* FeTaS4 (P-6m2, no. 187), under biaxial strain of +4.5% in the (0001) plane: SCAN magnetic moment 0.46 Bohr magnetons per atom
* GdNi3Si2 (Imma, no. 74): PBE+U magnetic moment 1.22 Bohr magnetons per atom
* LiAgNi2F6 (Cmcm): r2SCAN meta-GGA magnetic moment 0.00 Bohr magnetons per atom
* CuMnSb (I-4m2, no. 119), uniaxial [110] strain of +2%: DFT (PBEsol) magnetic moment 0.00 Bohr magnetons per atom
* ZrCrN2 (P4/mmm, no. 123): DFT (PBEsol) magnetic moment 0.71 Bohr magnetons per atom
* Ba3CaV4O12 (Pmmm): PBE+U magnetic moment 0.20 Bohr magnetons per atom
* bcc Fe, under biaxial strain of +3% in the (001) plane: DFT (PBE) magnetic moment 2.23 Bohr magnetons per atom; vs lab value: unstrained Fe (Im-3m): saturation moment per atom = 2.22 μB (ground state)
* B2 TiCu (Pm-3m, no. 221): PW91 magnetic moment 0.44 Bohr magnetons per atom
* FeCoB (Ima2, no. 46), under biaxial strain of -0.75% in the (001) plane: DFT-LDA magnetic moment 0.87 Bohr magnetons per atom
* FePtPdNi (Pmmm, no. 47), uniaxial [001] strain of -2%: optB86b-vdW magnetic moment 1.15 Bohr magnetons per atom
* KNaCr2Se4 (C2/m, no. 12), magnetic moments reversed on every other (010) plane: HSEsol magnetic moment 0.00 Bohr magnetons per atom
* CoCrS2Br2, sheet: HSE06 hybrid DFT magnetic moment 0.50 Bohr magnetons per atom
* Sb2RuAlO6 (C2/m, no. 12): RPBE magnetic moment 0.08 Bohr magnetons per atom
* BaLaFe2O6 (Fm-3m, no. 225), magnetic moments reversed on every other (111) plane: LAK magnetic moment 0.00 Bohr magnetons per atom
* CrNbSe4, sheet, strained -1.2% along both in-plane axes: revPBE magnetic moment 0.48 Bohr magnetons per atom
* CrZrN2Cl (F222, no. 22): DFT (PBEsol) magnetic moment 0.00 Bohr magnetons per atom
* Mn2PdZn (P4/mmm, no. 123), biaxially strained by +2.4% in the (001) plane, cell otherwise fixed: AM05 (remark: not the ground state) magnetic moment 1.99 Bohr magnetons per atom
* BiVSe4 (P-6m2), +4.5% shear strain between [11-20] and [0001]: PBE+D3(BJ) magnetic moment 0.16 Bohr magnetons per atom
* Co3PdCu2 (P3m1): revPBE magnetic moment 0.92 Bohr magnetons per atom
* VSeTe, sheet: DFT-LDA magnetic moment 0.18 Bohr magnetons per atom
* Cs3RbCo2O5 (C2/c, no. 15): r2SCAN meta-GGA magnetic moment 0.00 Bohr magnetons per atom
* Nb3MoCo8 (P-4m2, no. 115): DFT (PBE) magnetic moment 0.32 Bohr magnetons per atom
* Mn2Cu3 (C2/m, no. 12), biaxially strained by +3% in the (001) plane, cell otherwise fixed: DFT (PBEsol) magnetic moment 1.39 Bohr magnetons per atom
* H2NiO2 (P-3m1, no. 164), pressure: 0.5 GPa: LDA+U magnetic moment 0.40 Bohr magnetons per atom
* MnSiN2 (Pna2_1, no. 33), biaxially strained by +1% in the (010) plane, cell otherwise fixed: LAK magnetic moment 0.00 Bohr magnetons per atom
* MnPtAl4 (I422, no. 97), lattice fixed to that of MnCuAl4: DFT (PBE) magnetic moment 0.26 Bohr magnetons per atom
* MnFe2CoNi8 (P4mm, no. 99): WC magnetic moment 1.29 Bohr magnetons per atom
* FeCoB2 (Pmn21), -0.5% biaxial strain in the (010) plane: revPBE magnetic moment 0.30 Bohr magnetons per atom
* PdNi6Al (P4/mmm, no. 123): DFT (PBE) magnetic moment 0.29 Bohr magnetons per atom
* VNiSi (F-43m, no. 216): SCAN magnetic moment 0.33 Bohr magnetons per atom
* PbFe2SnO6 (R3, no. 146), +4.5% [1-100]/[11-20] shear strain: DFT (PBEsol) magnetic moment 0.00 Bohr magnetons per atom
* CrTi5ZrN7 (I4mm, no. 107): r2SCAN meta-GGA magnetic moment 0.17 Bohr magnetons per atom